First-principles data

With rev-vdW-DF2, we obtain for CsNbS3 (Amm2) a theoretical E_gap of 0.95 eV. Calculations on cubic Ta2MoMn (Fm-3m, cubic) with MN15-L yield a DOS near E_F (about ±0.2 eV) of 0.718 states/eV per atom and an average Fermi velocity of 4.481 10⁵ m/s. Calculations on tetragonal Co4Au5In (P4/mmm, tetragonal) with HSE06 hybrid DFT (remark: doubtful: it relaxed to a cell whose proportions differ from the given one's by over 8%) yield a magnetic moment per atom of 0.97 μB/atom. Calculations on cubic MoCo4Pt (F-43m, cubic) with r2SCAN meta-GGA (remark: doubtful) yield an E_f of -0.02 eV/atom. With r2SCAN+rVV10, we obtain for trigonal H2Ca2O3 (P-3m1, trigonal) an a of 3.473 Å, a length of lattice vector c of 7.870 Å, a theoretical density of 2.629 g/cm^3, an average nearest-neighbour interatomic distance of 1.564 Å, a shortest center-to-vertex distance in the Ca coordination polyhedron of 2.330 Å and a maximum first-shell Ca–neighbour separation r_max of 2.432 Å. Calculations on orthorhombic Ga2Sb2Se3Te3 (Imm2, orthorhombic) with HSE06 hybrid DFT (remark: doubtful: it includes the strain energy of another functional's geometry) yield an E_f of -0.06 eV/atom. Calculations on Ba4SbTe2I (Cmme) with PET-OMat-S (machine-learned potential) yield a Voigt–Reuss–Hill shear modulus of 13.91 GPa, an aggregate Young's modulus Y (VRH) of 35.19 GPa, a highest Gamma-point phonon wavenumber of the calculated cell of 107.8 1/cm, a relative energy E_rel (reference: I4/mmm ordering) of 14.43 meV per atom, a Voigt-Reuss-Hill Poisson ratio ν_VRH of 0.265 and a longitudinal sound velocity v_l (polycrystalline) of 3.000 km/s. With r2SCAN meta-GGA, we obtain for Ti2SnP (P63/mmc) a theoretical density of 5.647 g/cm^3, an average nearest-neighbour interatomic distance of 2.536 Å, an a of 3.499 Å, a length of lattice vector c of 13.62 Å and a P-site bond length averaged over the 6 nearest neighbours of 2.415 Å. With DFT (PBEsol), we obtain for NaSc2NbO6 (R3) a CBM effective mass of 2.52 mₑ. Calculations on tetragonal LiLuCl4 (I4_1/a, tetragonal) (+2.4% biaxial strain in the (100) plane, other dimensions held) with r2SCAN meta-GGA yield an average nearest-neighbour interatomic distance of 2.448 Å, a shortest center-to-vertex distance in the Li coordination polyhedron of 2.403 Å and a maximum first-shell Li–neighbour separation r_max of 2.408 Å. Calculations on cubic TaIrCu4 (F-43m, cubic) with rSCAN (remark: doubtful: it includes the strain energy of another functional's geometry) yield an E_f of -0.15 eV/atom. With PET-OMAD-S+D3(BJ) (machine-learned potential), we obtain for monoclinic Au2HgGeTe2S2 (C2, monoclinic) a wavenumber of the lowest-lying optical phonon at the Brillouin zone centre (negative if imaginary) of -41.35 1/cm. Calculations on hexagonal BaAl2Ga2O7 (P6_3/m, hexagonal) (at 4.5 GPa) with PET-OMAD-S (machine-learned potential) yield an atomic volume of 11.9 A^3/atom. With DFT-LDA, we obtain for TaW5Mo (Fmm2) (remark: doubtful: it includes the strain energy of another functional's geometry) an E_f of -0.03 eV/atom. Calculations on orthorhombic WCuAl (Imma, orthorhombic) with r2SCAN meta-GGA yield an atomic volume of 13.3 A^3/atom. With SevenNet-l3i5 (machine-learned potential), we obtain for TiNiCo2 (P4/mmm) (remark: doubtful: it relaxed to a cell whose proportions differ from the given one's by over 8%) an E_f of -0.37 eV/atom. Calculations on ZrPt2S4Se2 (P3m1) with rev-vdW-DF2 yield an onset energy of strong light absorption (abs. coeff. 10/μm) of 1.181 eV, a reflectance R at λ = 589 nm of 49.63 %, a refractive index n (λ = 589 nm) of 3.620, an optical extinction coefficient at a wavelength of 589 nm of 2.721, a refractive index n (λ = 193 nm) of 1.886 and an optical extinction coefficient at a wavelength of 193 nm of 1.883. With DFT (PBEsol), we obtain for triclinic Co4FePtNi12 (P-1, triclinic) an a of 4.300 Å, a unit cell dimension b of 6.551 Å, a length of lattice vector c of 7.421 Å, a theoretical density of 10.22 g/cm^3, an average nearest-neighbour interatomic distance of 2.430 Å and a shortest center-to-vertex distance in the Ni coordination polyhedron of 2.414 Å. With PBEsol+SOC, we obtain for tetragonal ZrTiSi2Se2 (P4mm, tetragonal) (remark: doubtful: it includes the strain energy of another functional's geometry) an E_f of -1.04 eV/atom. With DFT-LDA, we obtain for trigonal Rh2Ni (P-3m1, trigonal) a magnetic moment per atom of 0.16 μB/atom. With PBEsol+DMFT, we obtain for MnAu5 (Amm2) (remark: not the ground state) a maximum PM-phase persistent d-shell moment of 3.884 μB and a maximum short-time (τ = 0) d-shell moment of 3.966 μB. With HSE06+D3, we obtain for monoclinic C6H6BFO2 (P2_1/c, monoclinic) (+2% biaxial strain in the (010) plane) a theoretical lowest direct bandgap of 4.980 eV, an elastic strain energy of 0.322 meV per atom and an average in-plane stress (σ_xx + σ_yy)/2 (tensile > 0) of 0.578 GPa. Calculations on trigonal ordered CdS0.5Se0.5 (P3m1, trigonal) with DFT (PBEsol) yield a theoretical lowest direct bandgap of 0.660 eV. With HSE06 hybrid DFT, we obtain for beta-WO3 (Pbcn, orthorhombic) (at 8 GPa) an a of 7.187 Å, a unit cell dimension b of 7.497 Å, a length of lattice vector c of 7.277 Å, a theoretical density of 7.855 g/cm^3, an average nearest-neighbour interatomic distance of 1.774 Å and a shortest center-to-vertex distance in the O coordination polyhedron of 1.751 Å. Measurements on WO3 (orthorhombic, Pbcn) at ambient pressure find a density of 7160 kg/m³ (298 K).